- GdCsSiS₄ (P2₁2₁2₁, no. 19): r2SCAN+rVV10 Gd quadrupolar coupling constant C_Q (absolute value) 235 MHz, highest nuclear quadrupole resonance frequency of gadolinium 130 MHz, electric field gradient V_zz at Si -1.15 ×10²¹ V/m², Si-site field-gradient asymmetry parameter 0.49
- GdTiGe (P4/nmm): r2SCAN occupation n_4s per Ge atom 1.4, Ge 4s-band center vs. E_F (occupied states) -8.45 eV, occupation n_4p per Ge atom 3.2, Ge 4p-band center vs. E_F (occupied states) -2.23 eV
- Y₅As₂O₁₀Br (C2/m, no. 12): r2SCAN energy above hull (E_hull) 3 meV per atom, crystal binding energy relative to isolated atoms 6.22 eV atom⁻¹, density 5.27 g cm⁻³
- InTa4S8 (P63/mmc): r2SCAN real part of the relative permittivity at 633 nm 7.4, imaginary dielectric function ε_2(633 nm) 0.67
- Re₃Gd₂B₆ (C2/c, no. 15): r2SCAN magnetic moment on the gadolinium atom 6.98 μB
- AlAu₄Mg (C2/m, no. 12): r2SCAN elastic tensor component C11 180 GPa, elastic tensor component C12 117 GPa, elastic tensor component C13 99.7 GPa, elastic tensor component C22 133 GPa, elastic tensor component C23 115 GPa, elastic tensor component C33 160 GPa
- CrRb₂H₅ (P4/mmm, no. 123): r2SCAN shifted to the HSE06 gap refractive index at 589 nm (E ⊥ c) 1.68, refractive index n_c at 589 nm 1.70
- TlIO₄ (I4₁/a, no. 88): r2SCAN mean atomic volume 18.4 A^3/atom